Simulation summary

formula  symmetry  case  functional  remark  result
Li2MgBr4  Cmmm  Mn on Mg's site  HSE06  -  transition level above valence band (+2/+1) 0.10 eV; transition level below conduction band (+2/+1) 5.71 eV; transition level above valence band (+1/0) 0.73 eV; transition level below conduction band (+1/0) 5.07 eV
Na2UO2(P2O7)  Pna21  Na vacancy, site 4a at 0.03 0.02 0  HSE06  further charges may be stable  transition level above valence band (0/-1) 0.72 eV; transition level below conduction band (0/-1) 3.59 eV
Ga5P3Se3  Pmm2  point defect Si_Ga, Wyckoff position 1a (0, 0, 0)  HSE06  -  transition level above valence band (+1/0) 1.57 eV; transition level below conduction band (+1/0) 0.03 eV
Si  -  (Te_Si + Ge_Si) complex  HSE06  -  transition level above valence band (+2/+1) 0.76 eV; transition level below conduction band (+2/+1) 0.39 eV; transition level above valence band (+1/0) 1.02 eV; transition level below conduction band (+1/0) 0.13 eV
CdZnTe2  R3m  interstitial H  DD-RSH-CAM  -  transition level above valence band (+1/-1) 1.15 eV; transition level below conduction band (+1/-1) 0.96 eV
ferroelectric orthorhombic HfO2  -  (Y_Hf + Sr_Hf) complex  HSE06  -  transition level above valence band (0/-1) 0.90 eV; transition level below conduction band (0/-1) 5.19 eV; transition level above valence band (-1/-3) 1.43 eV; transition level below conduction band (-1/-3) 4.65 eV
Sr3As4  Fdd2  point defect Ge_As, 16b (0.09, 0.5, 0.0)  DD-RSH-CAM  -  transition level above valence band (+1/0) 0.23 eV; transition level below conduction band (+1/0) 0.97 eV; transition level above valence band (0/-1) 0.67 eV; transition level below conduction band (0/-1) 0.53 eV
Sn2O(SO4)  P-421c  point defect H_i  r²SCAN with HSE06 band edges  -  transition level above valence band (+1/-1) 2.68 eV; transition level below conduction band (+1/-1) 1.91 eV